First-principles data

unsupported 6-cation-layer HfO2 (100) slab cleaved from the antipolar Pbca phase, indexed on a 10.0 × 5.2 × 5.0 Å cell, with 4 H2O taken up on each face per 26 Å² cell
functional: r²SCAN+rVV10
remark: not checked against measurements; some molecules are loosely bound and turn easily; sensitive to the arrangement of H; the k-mesh can miss a band edge
electron affinity (from the bulk band edge, mean of both faces): 3.02 eV

freestanding ZrO2 membrane with (111) faces and 3 cation layers, derived from the monoclinic P21/c polymorph, bare
functional: HSE06 on r²SCAN+rVV10 geometries
remark: not checked against measurements; the k-mesh can miss a band edge
electron affinity (from the bulk band edge, mean of both faces): 2.69 eV